DFT (r2SCAN) gives neutral N in an interstitial position in Ta3W5 (Im-3m) (32 atoms/cell) an electronic DOS in a window of about ±0.4 eV centered on the Fermi energy of 0.443 states/eV per atom. vdW-DF-C09 predicts that the (101) surface of ReCr2O6 (P4_2/mnm) (d_slab = 8.0 Å) has a largest local spin magnetic moment μ_spin of 2.819 μB. LAK gives Ti on the Mg site in hexagonal magnesium diboride (1 out of 8) an electronic DOS in a window of about ±0.4 eV centered on the Fermi energy of 0.220 states/eV per atom. SevenNet-l3i5+D3(BJ) (machine-learned potential) gives Ti3Pt2NiSi3 (Imm2) a bulk modulus K of 181 GPa. r2SCAN+rVV10 gives N on the O site (site 1 of 2) in Ca5VO6 (C2/m) (1 out of 24) (remark: not the ground state; doubtful: it includes the strain energy of another functional's geometry) a substitutional energy of 3.85 eV. hybrid DFT (HSE06) predicts that Ni substituting for Mn (next to 2 Ir and 10 Mn) in Mn5Ir (P-62m) (1 in 30) has an electronic DOS in a window of about ±0.4 eV centered on the Fermi energy of 0.775 states/eV per atom. hybrid DFT (HSE06) predicts that a neutral vanadium vacancy defect in vanadium(III) oxyfluoride (VOF) (P4_12_12) (24 atoms/cell) has a computed widest band gap in the vicinity of the Fermi level of 1.670 eV, a computed highest occupied to lowest unoccupied eigenvalue gap of 1.670 eV, a total magnetic moment per cell of 11 μB and a largest local spin magnetic moment μ_spin of 1.628 μB. hybrid DFT (HSE06) gives the (11-20) surface of Mn4GaC2As (P-6m2) (4.4 Å film) a computed band gap of 0.00 eV. hybrid DFT (HSE06) gives Zn substituting for Au in Sc3CoAu2 (P4/mmm) (5.56% Zn) an electronic DOS in a window of about ±0.4 eV centered on the Fermi energy of 0.417 states/eV per atom, a DOS spin polarization near EF of 15.05 % and a largest local spin magnetic moment μ_spin of 1.619 μB. r2SCAN+SOC predicts that the (11-20) surface of La2GaTe (R-3m) (d_slab = 4.3 Å) (remark: doubtful: it includes the strain energy of another functional's geometry) has a surface energy per unit area of 0.84 J/m^2. DFT (r2SCAN) gives Ag4SiGeTe6 (Cm) an average distance from Ge to its 4 nearest neighbors of 2.678 Å and an average distance from Si to its 4 nearest neighbors of 2.571 Å. DFT (r2SCAN) predicts that neutral He in an interstitial position in MnRh2TeO8 (P2/m) (24 atoms/cell) has an electronic DOS in a window of about ±0.4 eV centered on the Fermi energy of 0.280 states/eV per atom, a DOS spin polarization near EF of 16.89 %, a total magnetic moment per cell of 6.133 μB and a largest local spin magnetic moment μ_spin of 2.739 μB. hybrid DFT (HSE06) gives the (100) surface of In2Ga3AsSb4 (Imm2) (d_slab = 4.4 Å) a CBM depth below vacuum of 3.75 eV. rev-vdW-DF2 gives La2GeBr2 (C2/m) a bulk modulus K of 25 GPa. DFT (r2SCAN) predicts that IrPtPd4Ge8 (P-1) has an electronic DOS in a window of about ±0.4 eV centered on the Fermi energy of 0.302 states/eV per atom and an enthalpy of mixing ΔH_mix from the C2/m end members PtPd2Ge4 and IrPd2Ge4 of -2.305 meV/atom. DFT (r2SCAN) predicts that Re on the Cd site in hexagonal cadmium sulphide (1 out of 18) has a computed widest band gap in the vicinity of the Fermi level of 1.495 eV and a computed highest occupied to lowest unoccupied eigenvalue gap of 0.000 eV. In experiments on undoped CdS (P63mc), the band gap is 2.4 eV (295 K).